DFT (PBEsol) predicts that N substituting for C in rock-salt NbC [Fm-3m] (25% N) has a unit cell dimension a of 4.430 Å, an average of the 6 shortest interatomic distances from the doping site of 2.215 Å and a lattice volume change on a per-atom basis of -1.210 %.